Simulation summary

compound & space group & method & result \\
\hline
CaGeN2 & Pna2_1, #33 & DFT (r2SCAN) & convex hull distance ΔE_hull 16 meV/atom; cohesive energy per atom 4.68 eV per atom; mass density 4.31 g cm⁻³ \\
IrRu2V & P1, #1 & DFT (r2SCAN) & mean imaginary dielectric constant ε₂ due to interband transitions at wavelengths of 800 to 2500 nm 76 \\
BiPuRb2Te4 & P2/m, #10 & r²SCAN+rVV10 & magnitude of the spin contribution to the plutonium magnetic moment in the presence of SOC 4.78 Bohr magnetons \\
BaF8Na2U & P1, #1 & r²SCAN+U & μ_U 1.70 Bohr magnetons \\